First-principles data

With r2SCAN+U, we obtain for monoclinic barium cerium vanadium oxide Ba3CeV2O9 in C2, monoclinic an electron effective mass along b of 3.9 m_0.
With r2SCAN+rVV10, we obtain for K2YGaBr6 in R3 a m_e* in the ab plane of 1.1 m_0 and an effective mass of electrons along the crystallographic c axis of 0.94 m_0.
Calculations on tetragonal S2O5F2 in P-42_1c, tetragonal with r2SCAN+rVV10 yield a m_e* in the ab plane of 0.73 m_0 and an effective mass of electrons along the crystallographic c axis of 0.87 m_0.
With r2SCAN+rVV10, we obtain for tetragonal rubidium barium bismuth oxide RbBa2BiO in P4/mmm, tetragonal a m_e* in the ab plane of 0.57 m_0 and an effective mass of electrons along the crystallographic c axis of 0.069 m_0.
With r2SCAN+rVV10, we obtain for orthorhombic TaC2H6TeCl5 in Cmc2_1, orthorhombic an effective mass of electrons along the crystallographic c axis of 3.5 m_0 and an electron m* (∥ a) of 24 m_0.
Calculations on tetragonal barium vanadium oxide Ba2VO4 in I4/mmm, tetragonal with r2SCAN+U yield a m_e* in the ab plane of 8.9 m_0 and an effective mass of electrons along the crystallographic c axis of 2.4 m_0.
With r2SCAN meta-GGA, we obtain for rhombohedral Rb2ZrTe3O12 in R-3m, rhombohedral a m_e* in the ab plane of 0.52 m_0 and an effective mass of electrons along the crystallographic c axis of 0.46 m_0.
With r2SCAN meta-GGA, we obtain for K3MoN3 in Cmcm an effective mass of electrons along the crystallographic c axis of 0.22 m_0, an electron effective mass along b of 2.4 m_0 and an electron m* (∥ a) of 3.1 m_0.
With r2SCAN meta-GGA, we obtain for YAuSe2 in Pc an effective mass of electrons along the crystallographic c axis of 0.11 m_0, an electron effective mass along b of 0.55 m_0 and an effective electron mass along a* of 3.4 m_0.
With r2SCAN+rVV10, we obtain for orthorhombic rubidium gold sulfide RbAuS in Cmcm, orthorhombic an effective mass of electrons along the crystallographic c axis of 0.25 m_0, an electron effective mass along b of 0.74 m_0 and an electron m* (∥ a) of 0.94 m_0.
Calculations on C10H18N2NiO8 in P21/c with r2SCAN+rVV10 yield an effective mass of electrons along the crystallographic c axis of 4.1 m_0 and an electron effective mass along b of 30 m_0.
With r2SCAN+rVV10, we obtain for monoclinic Na2SbBr5 in C2, monoclinic an electron effective mass along b of 0.12 m_0, an effective mass of electrons along the crystallographic c axis of 15 m_0 and an effective electron mass along a* of 45 m_0.